Crystal & Space group & Case & Functional & Remark & Result \\
\hline
tetragonal Al$_3$HfIr$_4$ & P4/mmm, No. 123 & - & HSE & doubtful: it includes the strain energy of another functional's geometry & formation energy per atom -1.1 eV per atom \\
TiMoWC₃ & P-6 & - & r²SCAN & without LO-TO splitting & highest Γ-point phonon frequency 664 cm^-1 \\
trigonal Cl$_3$Cs$_2$K & P$\bar{3}$m1, No. 164 & - & LDA & doubtful & orientationally averaged effective hole mass (harmonic average) 1.465 m_e \\
CaCdAsH & P63mc & +1.5% uniaxial strain along [11-20], other dimensions held & GAM & - & E(ε) − E(0) 0.979 meV/atom; tension-positive uniaxial stress 1.083 GPa \\
orthorhombic Bi$_2$O$_5$Si & Cmc2$_1$, No. 36 & -1% uniaxial strain parallel to [100] & r2SCAN+D3(BJ)-ATM+SOC & - & computed minimum direct energy gap 3.010 eV \\
cubic HfNb & Fd$\bar{3}$m, No. 227 & - & HSE & - & formation energy per atom 0.2 eV per atom \\
cubic AsCs$_2$F$_6$Rb & Fm$\bar{3}$m, No. 225 & +1.6% uniaxial strain parallel to [110] & r²SCAN & without LO-TO splitting & highest Γ-point phonon frequency 478 cm^-1 \\
Ag4Cl3Br & Pm-3m & - & GGA-PBEsol & - & maximum zone-centre vibrational frequency of the computational cell 172.8 cm^-1 \\